First-principles data

Sn3GeSi (space group R3m, No. 160), [1-100]–[0001] shear strain: +3.6%
functional: MACE-MPA-0 (machine-learned potential)
lowest optical phonon frequency at Γ (imaginary shown as negative): 21.32 cm-1

Zr2SnN (space group R3m, No. 160)
functional: DFT (r2SCAN)
phonon-induced electrical resistivity parallel to the basal plane at 300 K: 14.52 micro-ohm cm
phonon-induced electrical resistivity in the c direction at 300 K: 51.33 micro-ohm cm
λ: 0.453
electronic mean free path at T = 300 K: 7.196 nm

In4GaAs3Sb2 (space group Cm)
functional: DFT (r2SCAN)
cell volume per atom: 30 Å3/atom

MnNi5 (space group Cmmm, No. 65), [100]–[010] shear strain: +2.25%
functional: DFT-PBEsol
calculated band gap: 0.0 eV

LuBiO4 (space group P2/c, No. 13)
functional: DFT (r2SCAN)
remark: without LO-TO splitting
highest phonon wavenumber at q = 0 (without LO–TO splitting): 652 cm-1

AsVO4 (space group I41/amd, No. 141)
functional: rSCAN
average electron effective mass: 0.75 mₑ

Zr2PbGeS6Se2 (space group Cm, No. 8)
functional: r²SCAN+D3(BJ)
remark: without LO-TO splitting
highest phonon wavenumber at q = 0 (without LO–TO splitting): 532 cm-1

Li3TaS4 (space group P-43m, No. 215)
functional: PBEsol+SOC
calculated direct band gap: 3.417 eV

In7PAs6 (space group R3m, No. 160), -2% strain applied along the [11-20] axis
functional: SevenNet-0+D3(BJ) (machine-learned potential)
lowest optical phonon frequency at Γ (imaginary shown as negative): 19.88 cm-1

TiAu5 (space group Cmmm, No. 65), pressure: 20 GPa
functional: DFT (r2SCAN)
a: 4.045 Å
cell parameter along the b axis: 12.03 Å
c lattice constant: 3.859 Å
D_calc: 18.26 g cm⁻³
mean nearest-neighbour distance: 2.750 Å
distance from titanium to the closest atom in its first coordination shell: 2.747 Å

RhCu2In (space group P4/mmm, No. 123)
functional: DFT-PBEsol
remark: without LO-TO splitting
highest phonon wavenumber at q = 0 (without LO–TO splitting): 230 cm-1

LuScSe2BrCl (space group Pmm2)
functional: rVV10
K0: 30 GPa

Cs2LiGaF6 (space group Fm-3m, No. 225)
functional: hybrid DFT (HSE06)
calculated direct band gap: 8.462 eV

Cd4ZnSe2Te3 (space group R3m, No. 160)
functional: DFT-PBEsol
calculated band gap: 0.2 eV

Fe2CuAl3 (space group P4/mmm, No. 123)
functional: DFT-PBEsol
cell volume per atom: 12 Å3/atom

MgTiRuIr (space group F-43m)
functional: DFT (r2SCAN)
remark: without LO-TO splitting
highest phonon wavenumber at q = 0 (without LO–TO splitting): 347 cm-1

InGaN2 (space group Pmn21, No. 31)
functional: DFT (r2SCAN)
a: 3.348 Å
cell parameter along the b axis: 5.892 Å
c lattice constant: 5.409 Å
D_calc: 6.616 g cm⁻³
mean nearest-neighbour distance: 1.991 Å

Hf2Ni2Sn (space group Cmmm)
functional: PET-OMat-S (machine-learned potential)
cell volume per atom: 17 Å3/atom

AcRhH6 (space group R-3m, No. 166)
functional: r²SCAN+D3(BJ)-ATM+SOC
harmonic mean of the directional hole effective masses: 0.498 mₑ

CdGa2SnAs4 (space group I-42m)
functional: DFT-PBEsol
lowest optical phonon frequency at Γ (imaginary shown as negative): 54.20 cm-1
lattice thermal conductivity at 300 K, averaged over x, y and z: 10.22 W/m·K
phonon thermal conductivity perpendicular to the c-axis at 300 K: 10.34 W/m·K
c-axis lattice thermal conductivity at 300 K: 9.975 W/m·K
mean phonon thermal conductivity κph at 300 K, excluding phonon-isotope scattering: 10.40 W/m·K

Sr2LuAsO6 (space group Fm-3m, No. 225)
functional: DFT (r2SCAN)
total (electronic + ionic) dielectric constant: 24

Zr3NiO (space group Cmcm), +1.5% biaxial strain in the (010) plane
functional: PET-OMAD-S (machine-learned potential)
cell volume per atom: 16 Å3/atom

Ca2Cu3Ga (space group Cm, No. 8)
functional: r²SCAN+SOC
calculated band gap: 0.0 eV

Co3Ga (space group Fm-3m, No. 225)
functional: DFT-PBEsol
remark: doubtful
D_calc: 9.273 g cm⁻³
mean nearest-neighbour distance: 2.429 Å
a: 5.610 Å
⟨d⟩ from the Co site to its 8 NNs: 2.429 Å